Calculated properties

Formula	System	Method	Remark	ΔH$_{rxn}$(298 K) [eV]
reaction 2 AlH3(N(CH3)3)(g) + MoO2F2(g) → Mo(s) + 2 AlF(g) + 4/3 N(CH3)3(g) + 2 CO(g) + 6 H2(g) + 1/3 N2(g)	-	CCSD(T) with measured sublimation enthalpies	-	2.45
the reaction Ru(EtCp)2(g) + 5 CH3CH2OH(g) → Ru(s) + 5 CH3CHO(g) + 7 C2H4(g)	-	ωB97M(2) with measured sublimation enthalpies	the same calculation in ωB97M-V missed its lab check	6.98
reaction Ir(EtCp)(CO)2(g) → Ir(s) + cyclo[C(CHCH3)CHCHCHCH](g) + 2 CO(g) + 1/2 H2(g)	-	ωB97M-V with measured sublimation enthalpies	this method missed its lab check	1.91
the reaction Ru(Me-amd)2(CO)2(g) + 1/2 Si2H6(g) → RuSi(s) + 2 CH3NCCH2(g) + 2 HCN(g) + 2 CO(g) + 9/2 H2(g)	Me-amd: N,N'-dimethylacetamidinate	ωB97M(2) with measured sublimation enthalpies and rev-vdW-DF2's formation energy of the solid	the same calculation in ωB97M-V missed its lab check	6.05
reaction 3/4 [Al(N(CH3)2)3]2(g) + IrCl(CO)3(g) → IrAl(s) + 1/2 Al(N(CH3)2)Cl2(g) + 4 CH3NCH2(g) + 3 CO(g) + 2 H2(g)	-	ωB97M-V with measured sublimation enthalpies and rev-vdW-DF2's formation energy of the solid	this method missed its lab check	5.32
reaction Rh(C2H4)2Cp(g) + 5/2 CH3OH(g) → Rh(s) + 2 C2H4(g) + 5/2 HCHO(g) + 5/2 C2H2(g) + 5/2 H2(g)	-	CCSD(T) with measured sublimation enthalpies	-	7.16
reaction Ru(acac)3(g) + Al(CH3)3(g) + 1/2 H2(g) → RuAl(s) + Hacac(g) + 1/2 CH3CHCHC(CH3)O(g) + 3/2 CH3CCC(CH3)O(g) + 3/2 HCHO(g) + 3/2 CH4(g) + 1/2 H2O(g)	Hacac: acetylacetone (enol), acac: acetylacetonate	ωB97M(2) with measured sublimation enthalpies and rev-vdW-DF2's formation energy of the solid	the same calculation in ωB97M-V missed its lab check	2.22
reaction Ti(CH3)2Cp2(g) + 7/2 [AlCl3]2(g) + 17/2 H2(g) → Al3Ti(s) + 2 AlCp(g) + 2 Al(CH3)Cl2(g) + 17 HCl(g)	-	ωB97M(2) with measured sublimation enthalpies and rev-vdW-DF2's formation energy of the solid	the same calculation in ωB97M-V missed its lab check	23.19
reaction 2 Ru(chd)(CO)3(g) + 3 SiH2I2(g) → Ru2Si3(s) + 2 chd(g) + 6 CO(g) + 3 H2(g) + 3 I2(g)	chd: 1,3-cyclohexadiene	ωB97M(2) with measured sublimation enthalpies and rev-vdW-DF2's formation energy of the solid	the same calculation in ωB97M-V missed its lab check	5.44
reaction RuH2(PF3)4(g) + 3 [AlH(CH3)2]2(g) → RuAl6(s) + 4 PF3(g) + 4 H2(g) + 12 CH3(g)	-	CCSD(T) with measured sublimation enthalpies and rev-vdW-DF2's formation energy of the solid	-	22.26
reaction 3 [Al(N(CH3)2)3]2(g) + 4 Ti(CH3)Cl3(g) → TiAl2(s) + 4 Al(N(CH3)2)2(CH3)(g) + 3 TiCl4(g) + 10 CH3NCH2(g) + 5 H2(g)	-	ωB97M(2) with measured sublimation enthalpies and rev-vdW-DF2's formation energy of the solid	the same calculation in ωB97M-V missed its lab check	18.21
reaction 2 CoCp(CO)2(g) + 1/2 Si2Cl6(g) + 5/2 H2(g) → Co2Si(s) + 2 CpH(g) + 4 CO(g) + 3 HCl(g)	-	ωB97M(2) with measured sublimation enthalpies and rev-vdW-DF2's formation energy of the solid	the same calculation in ωB97M-V missed its lab check	6.68
reaction 6 AlH3(N(CH3)3)(g) + 1/2 [ScBr3]2(g) → Al3Sc(s) + 3 AlBr(g) + 6 N(CH3)3(g) + 9 H2(g)	-	ωB97M(2) with measured sublimation enthalpies and rev-vdW-DF2's formation energy of the solid	the same calculation in ωB97M-V missed its lab check	5.44
reaction Ti(N(CH3)2)4(g) + 2 SiHCl3(g) → TiSi2(s) + 4 CH3NCH2(g) + 6 HCl(g)	-	ωB97M-V with measured sublimation enthalpies and rev-vdW-DF2's formation energy of the solid	this method missed its lab check	8.24
the reaction Co(acac)3(g) + 2/3 Si3H8(g) → CoSi2(s) + 2 CH3CCH(g) + 3 CH2CO(g) + 3 CO(g) + 37/6 H2(g)	acac: acetylacetonate	ωB97M-V with measured sublimation enthalpies and rev-vdW-DF2's formation energy of the solid	this method missed its lab check	8.92
the reaction 1/2 [RhCl(PF3)2]2(g) + SiHCl3(g) + 3/2 H2(g) → RhSi(s) + 2 PF3(g) + 4 HCl(g)	-	CCSD(T) with measured sublimation enthalpies and rev-vdW-DF2's formation energy of the solid	-	1.43
reaction MoCl$_{5}$(g) + 13/4 SiH$_{3}$N(CH$_{3}$)$_{2}$(g) → MoSi$_{2}$(s) + 5/4 SiCl$_{4}$(g) + 13/4 CH$_{3}$NCH$_{2}$(g) + 13/2 H$_{2}$(g)	-	CCSD(T) with measured sublimation enthalpies and rev-vdW-DF2's formation energy of the solid	-	-2.48